| Compound | Symmetry | Case | Theory | Remark | Result |
|---|---|---|---|---|---|
| In7N3Sb2As2 | P1 | at 0.5 GPa | r²SCAN | doubtful: a label or description may not fit the structure that was computed | longest distance from In to its first shell of neighbours 2.765 Å |
| As3B6InN4 | Imm2 | - | r²SCAN | - | longest distance from In to its first shell of neighbours 2.138 Å |
| La3Pt3InGaSn | Pm | -1.5% biaxial strain in the (100) plane | r²SCAN | - | longest distance from In to its first shell of neighbours 3.453 Å; strain normal to the (100) plane 1.656 % |
| Al2As3In2P | Cmmm | under 8 GPa | r²SCAN | - | longest distance from In to its first shell of neighbours 2.679 Å; change in volume -7.678 % |
| AlIn2Se2Te | Cm | -1% equibiaxial strain in (001) | HSE06+D3 | - | longest distance from In to its first shell of neighbours 2.799 Å; strain normal to the (001) plane 0.642 % |
| AuIn2 | Pnma | - | r²SCAN | - | longest distance from In to its first shell of neighbours 3.611 Å |
| AsGaInP | Pmm2 | -0.8% equibiaxial strain in (001) | HSE | - | longest distance from In to its first shell of neighbours 2.600 Å; strain normal to the (001) plane 0.724 % |
| In2Se3Zr | P2_1/m | -2.4% equibiaxial strain in (010) | r2SCAN+rVV10 | - | longest distance from In to its first shell of neighbours 3.414 Å; strain normal to the (010) plane 0.846 % |